Calculated properties

## In$_{4}$B$_{3}$Sb$_{3}$As$_{4}$ in R3m
PET-OMat-S (machine-learned potential) results
atomic volume: 24.2 Å³ per atom

## ordered Hg$_{0.2}$Zn$_{0.8}$S in I-4, +0.8% (001) biaxial strain
HSE06 results
theoretical band gap: 2.52 eV

## rubidium silver rhodium hydride (Rb$_{2}$AgRhH$_{6}$) in P-3m1
PET-MAD-S 1.6 (machine-learned potential) results
remark: without LO-TO splitting
maximum zone-center phonon frequency (no LO-TO splitting): 1917 1/cm

## ordered In$_{0.25}$Al$_{0.75}$P$_{0.75}$As$_{0.25}$ in Pmm2, +0.75% (001) biaxial strain
LDA results
theoretical band gap: 1.37 eV

## TeSe2 in C2, +1.6% uniaxial strain along [010]
HSE06+D3 results
atomic volume: 30.7 Å³ per atom

## indium tin sulfide (In$_{2}$SnS) in I-42d, (001) biaxial strain, ε$_{∥}$ = +1.5%, ε$_{⊥}$ = 0
PET-OMat-S (machine-learned potential) results
remark: without LO-TO splitting
maximum zone-center phonon frequency (no LO-TO splitting): 197 1/cm

## Si$_{6}$GeSn$_{5}$ in P3m1
MS-B86bl results
theoretical band gap: 0.00 eV

## ordered MoGe$_{0.25}$Sn$_{0.75}$ in P-43m
r2SCAN results
D$_{calc}$: 5.892 g cm⁻³
average nearest-neighbor distance: 2.571 angstrom
unit cell dimension a: 6.118 angstrom
Mo-site bond length averaged over the 4 nearest neighbours: 2.652 angstrom